## Sc adatom on suspended graphene with a V_4 vacancy (a C atom plus its three nearest neighbours), where it lands
r2SCAN+rVV10 results
electrons lost by Sc according to Bader charge analysis: 1.43 e
site-projected moment of Sc (Hirshfeld scheme): 0.90 μ_B
spin moment of the whole cell (N↑ − N↓): 1 μ_B
shortest scandium–carbon distance: 2.44 Å

## C-for-Se substitution in a suspended 2H Janus WSSe monolayer
r2SCAN+rVV10 + SOC results
remark: such values missed their lab check
trap level E_t − E_v (0/1−): 0.94 eV
trap depth E_c − E_t (0/1−): 0.64 eV
(0/-1) charge transition level relative to the vacuum level: -4.48 eV
trap level E_t − E_v (1−/2−): 2.20 eV
trap depth E_c − E_t (1−/2−): -0.62 eV
(-1/-2) charge transition level relative to the vacuum level: -3.23 eV

## zinc-blende gallium monoarsenide (No. 216), Laᵢ migration, path: the lowest for long-range travel, charge +3
HSE06 results
remark: the same calculation in r2SCAN missed its lab check
lowest eigenvalue of the saddle-point elastic dipole tensor relative to the orientation-averaged ground state (positive for lattice expansion): -4.0 eV
second-largest eigenvalue of the migration dipole tensor P_sad − ⟨P_gs⟩, ground state averaged over its orientations, positive sign for dilation: 5.2 eV
largest eigenvalue of ΔP_ij = P_ij(saddle) − ⟨P_ij(ground state)⟩ averaged over orientations (positive for lattice expansion): 5.4 eV

## vanadium–rubidium neutral-atom pair in isolation, lowest electronic state found, spin-unrestricted
scalar-relativistic r2SCAN results
⟨S²⟩(R = 0.6 Å): 2.02
⟨S²⟩(R = 0.7 Å): 0.00
⟨S²⟩(R = 0.8 Å): 0.00
⟨S²⟩(R = 0.9 Å): 2.01
⟨S²⟩(R = 1 Å): 6.01
⟨S²⟩(R = 1.1 Å): 6.01

## the gas-phase ion-pair formation e⁻ + GeMe(vinyl) → Ge(vinyl)⁺ + CH3⁻ + e⁻
r2SCAN-D4//ωB97X-D3(BJ) results
remark: not checked against measurements
thermochemical threshold E_th(0 K): 9.63 eV

## gaseous GeCl2(C2H4), name: dichloro(ethylene)germanium
ωB97M-V//ωB97X-D3(BJ) results
ΔE_relax (cation, neutral geometry → cation geometry): -0.67 eV
energy change of the anion on relaxation from the neutral geometry: -0.89 eV

## the gas-phase dissociative ionization e⁻ + NiCl2(NH3) → NiCl2 + NH3⁺ + 2 e⁻
r2SCAN-D4//ωB97X-D3(BJ) results
remark: not checked against measurements
thermochemical threshold E_th(0 K): 11.11 eV

## gas-phase dissociative electron attachment e⁻ + SnH3(NMe2) → SnH2(NMe2) + H⁻
PBE0-D3(BJ)//ωB97X-D3(BJ) results
remark: not checked against measurements
thermochemical threshold E_th(0 K): 2.25 eV

## Si3≡Si• dangling bond near the Si₂N₂O/Si(001) interface, 1.0 Å into the Si from interface 2, total charge +1, reaction: Si-H + H in a bond of the channel → bare Si + H2
r2SCAN + harmonic transition-state theory results
remark: one path at one site in one model; the H2 is bound to the site; only H's modes are counted; no tunnelling; the same calculation in HSE06 missed its lab check
reverse-rate isotope ratio, H over D, at T = 125 °C: 2.4
reverse-rate isotope ratio, H over D, at T = 400 °C: 2.0

## gaseous AsO2Cl, name: chlorodioxoarsenic
CCSD(T)//ωB97X-D3(BJ) results
remark: not checked against measurements
IP_vert: 12.17 eV
adiabatic ionization energy (AIE): 11.65 eV
vertical EA: 1.27 eV
adiabatic electron affinity EA_ad: 2.88 eV
VDE (anion): 3.84 eV

## dipalladium silicide (Pd₂Si) (No. 189), stoichiometric crystal
PBEsol + transition-state theory with r2SCAN vibrations results
remark: the same calculation in r2SCAN missed its lab check on diffusion in compounds; the vibrations may not be converged with the k-points; the crystal distorts easily, so it may depend on the cell; may be far off, as the crystal is nearly unstable; a lower path may exist
lg D of Pd parallel to c at 100 °C, mass-transport diffusivity rather than tracer diffusivity, D in cm² s⁻¹: -31.2
lg D of Pd parallel to c at 300 °C, mass-transport diffusivity rather than tracer diffusivity, D in cm² s⁻¹: -21.6
lg D of Pd parallel to c at 400 °C, mass-transport diffusivity rather than tracer diffusivity, D in cm² s⁻¹: -19.0

## slab model of the tetragonal HfO₂ (110) surface (P42/nmc, free-standing, 2 cation layers), indexed on a 3.6 × 3.6 × 5.2 Å cell, in-plane lattice relaxed, with areas as cut, bare, held to its symmetry
LDA on r2SCAN+rVV10 geometries results
remark: not checked against measurements
energy of the parent bulk crystal relative to the bulk monoclinic (P21/c) phase: 114.6 meV per cation

## β-Si3N4(0001) with 6.0 NH2 and 6.0 NH per nm², etch step (*N)SiF3 + H2O(g) + H2O(g) → *NH + H2O(g) + SiF3(OH)(g) (H2O breaking the last Si-N back bond, with a second H2O as the proton's relay; once the site has reacted with 2 HF; the site also has a dative bond), 1.50 nm² cell
ωB97M-V//r2SCAN+rVV10 with a CCSD(T) cluster correction results
remark: not checked against measurements; the reference surface relaxed to a lower form
total co-adsorption energy of the two molecules in the initial state, negative for binding: -1.06 eV

## hydroxylated (1̄11) face of monoclinic-phase ZrO₂ bearing 4.5 bridging OH groups per square nanometer, O atom (bonded to C, and to Zr of the surface) of intact adsorbed acetic acid, coverage 0.75 per nm²
r2SCAN on r2SCAN+rVV10 geometries results
remark: at best metastable, as a reacted form is lower; a bond of the surface opens
Q_Bader of O (ground state): -1.27 e
Bader charge of O with the core hole (hole charge included): -0.73 e
gain in QTAIM electron population of the adsorbate due to the core hole (exaggerates the charge transfer): 0.15

## Mo(110) surface with a 1/2 ML (2×1) oxygen overlayer in threefold sites, C atom (bonded to 3 H and C; 2.5 Å above the adsorbate-free surface's top heavy atom) of intact adsorbed acetylacetone (enol), coverage 0.89 per nm²
r2SCAN ΔSCF on r2SCAN+rVV10 geometries results
remark: not checked against measurements; at best metastable, as a reacted form is lower
core-level C 1s binding-energy shift (relative to C bonded to 3 H and C in gaseous Hacac, 1.50 Å from its heavy neighbour, after adding the adsorbate-free surface's work function): -0.84 eV
initial-state part of the C 1s shift (relative to C bonded to 3 H and C in gaseous Hacac, 1.50 Å from its heavy neighbour, after adding the adsorbate-free surface's work function): 1.16 eV
final-state (screening) part of the C 1s shift (relative to C bonded to 3 H and C in gaseous Hacac, 1.50 Å from its heavy neighbour, after adding the adsorbate-free surface's work function): -2.00 eV

## bare Si(100), with buckled dimers (p(2×2)), reaction ZrCl4 → ZrCl3* + Cl* (dissociative adsorption), 1.18 nm² cell
r2SCAN+rVV10 results
remark: the saddle covers only a later part of the step
zero-point vibrational energy (ZPVE) correction to the barrier from the adsorbed state: -0.01 eV
ΔZPE (separated reactants → transition state): 0.03 eV

## indium monoarsenide (InAs) (No. 216), (111) ISF, with 2×10²⁰ free electrons per cm³
PBEsol on r2SCAN geometries results
remark: not checked against measurements
planar fault energy: 33.6 mJ/m²

## hydrogenated amorphous carbon with 36 atomic percent hydrogen (simulated as C₉₆H₅₄), reaction C=C + HF → C(F)-CH of one molecule with one C=C bond, at one 1.32 Å bond picked as typical, with the attacked C bonded to 3 C, and the double bond's other C to 3 C at angles of 116° and 126° to the bond
PBE0-D3(BJ) on r2SCAN+rVV10 geometries results
remark: the glass is a bond-switching model
theoretical E_g(Γ) before the molecule arrives: 3.52 eV
theoretical zone-center band gap of the supercell with the intact molecule next to the reaction site: 3.44 eV
theoretical supercell bandgap at the Γ point in the transition state: 2.64 eV
theoretical product-state energy gap of the cell at the Gamma point: 3.43 eV

## amorphous In-Zn oxide (In:Zn = 1:5), Zn atom (neighbours O at 1.86, 1.93, 2.00 and 2.06 Å; nearest metal In at 2.93 Å; 4.37 Å from the defect) at interstitial H (charge 0; as H on metal; nearest metals Zn at 1.7 Å, Zn at 1.7 Å, In at 2.8 Å, Zn at 3.0 Å and In at 3.0 Å)
LAK on r2SCAN geometries results
remark: a learned potential made the glass; the structure isn't a minimum in HSE06; the isotropic part lacks core polarization; this form is never the stable one in HSE06
isotropic value of the ⁶⁷Zn hyperfine A tensor: -34.4 MHz
smallest-magnitude ⁶⁷Zn A-tensor principal component: -23.8 MHz
⁶⁷Zn hyperfine principal value (intermediate in magnitude): -31.4 MHz
zinc-67 principal hyperfine parameter A of largest magnitude: -48.1 MHz

## the gas-phase reaction SnCl3(NHEt) → SnCl3 + NHEt
PBE0-D3(BJ) results
length of the Sn-N bond to the dissociating ligand before dissociation: 1.998 Å
total Wiberg-Mayer bond order to the dissociating ligand: 0.86
relaxed force constant of the cleaved bond, before cleavage: 272 N/m
Bader charge of the leaving ligand in the reactant: -0.42 e
unrelaxed electronic dissociation energy: 275 kJ mol⁻¹

## zinc-blende aluminium arsenide, hydrogen interstitial, charge +1, no free-carrier scattering, 1e20 defects/cm³
HSE06 (partly with r2SCAN force constants) + T-matrix and Boltzmann transport results
remark: the same calculation in r2SCAN missed its lab check on dopants that give free carriers; the defect's scattering is probably a little low; rough, as an atom is too loosely held to be harmonic
mean defect-induced phonon scattering rate at 0.5 THz: 0.10 ns⁻¹
mean defect-induced phonon scattering rate at 1 THz: 2.8 ns⁻¹
mean defect-induced phonon scattering rate at 1.5 THz: 64 ns⁻¹
mean defect-induced phonon scattering rate at 2 THz: 120 ns⁻¹
mean defect-induced phonon scattering rate at 3 THz: 57 ns⁻¹
mean defect-induced phonon scattering rate at 4 THz: 35 ns⁻¹

## Co segregated to the coincidence interface between Ru(0001) and N-terminated wurtzite AlN(0001̄), one solute atom per 0.76 nm², matched at 4:3 surface cells, rotated by 30°, AlN strained by 0.5% and 0.5%
PBEsol results
remark: the same calculation in r2SCAN missed its lab check; an idealized interface, with no sites tried inside the AlN
Rice-Wang change in work of separation per solute atom, solute on the Ru fracture surface (negative if embrittling): 0.04 eV

## amorphous Ga-Zn-O with Ga:Zn = 1:2, O atom (bonded to 1 Ga and 3 Zn; 3.80 Å from the defect) (the higher in shift of 2 such) at interstitial H (charge +1; as a hydroxyl; nearest metals Ga at 2.4 Å, Zn at 2.5 Å, Zn at 2.5 Å, Zn at 2.6 Å and Zn at 2.8 Å)
r²SCAN results
remark: not checked against measurements; a learned potential made the glass; includes a lasting rearrangement of the glass; without the cell's charged background, about 0.2 eV higher per unit of positive charge; with the core hole its sign may differ
initial-state O 1s binding energy relative to the average for oxygen in the defect-free film: 0.66 eV
defect-induced initial-state shift in the O 1s binding energy of the same atom: 0.18 eV

## gas-phase reaction Ga(OMe) → Ga + OMe
CCSD(T)//PBE0-D3(BJ) results
remark: not checked against measurements
reaction enthalpy for bond cleavage at 298 K: 398.1 kJ mol⁻¹